DFT results

hexagonal CrHf4C2Te (P-6m2)
functional: rMS-RPBEl
remark: doubtful
formation energy: -0.5 eV atom⁻¹

μ-Fe7Nb6 (R-3m)
functional: MS1
N(E) within ~0.4 eV of EF: 0.914 states/eV per atom
spin polarisation of the electronic states near the Fermi level: -3.72 %
largest local magnetic moment (spin contribution): 1.797 μ_B

orthorhombic SbGaO3 (Pnma)
functional: PBEsol
atomic volume: 11 Å³ per atom

orthorhombic ordered W0.6Mo0.4 (Fmmm)
functional: LDA
N(E) within ~0.2 eV of EF: 0.535 states/eV per atom

TaW2S2Se4 (P3m1), at 2 GPa
functional: TM
N(E) within ~0.2 eV of EF: 0.300 states/eV per atom

tetragonal Fe4CuV5 (P4/mmm)
functional: r2SCAN
remark: doubtful: it relaxed to a cell whose proportions differ from the given one's by over 8%
N(E) within ~0.2 eV of EF: 0.764 states/eV per atom
largest local magnetic moment (spin contribution): 2.566 μ_B

Ga6AlNSb6 (Imm2)
functional: r2SCAN
mass density: 5.523 g/cm³
average distance from each atom to its closest neighbor: 2.450 Å
unit-cell edge length a: 4.161 Å
b: 29.57 Å
unit-cell edge length c: 5.815 Å
mean distance d_avg of the 4 nearest atoms from the N site: 2.132 Å

monoclinic VP4 (C2/c), +0.5% biaxial strain in the (100) plane
functional: PBEsol+DMFT
largest screened d-shell local moment in the paramagnetic phase: 0.636 μ_B
largest instantaneous d-shell magnetic moment: 1.976 μ_B
mass enhancement m*/m: 1.646

rhombohedral Al2LuCNO (R-3m)
functional: MACE-MPA-0+D3(BJ) (machine-learned potential)
formation energy: -1.8 eV atom⁻¹

tetragonal FePd2Co2 (I4mm)
functional: r2SCAN
remark: doubtful: it relaxed to a cell whose proportions differ from the given one's by over 8%; without LO-TO splitting
highest Γ-point phonon frequency: 259 cm-1

rhombohedral B5AlN4Sb2 (R3)
functional: HSE06
remark: doubtful
calculated min. direct gap: 1.132 eV

orthorhombic NiLaO3 (Imma)
functional: MVS
N(E) within ~0.2 eV of EF: 0.368 states/eV per atom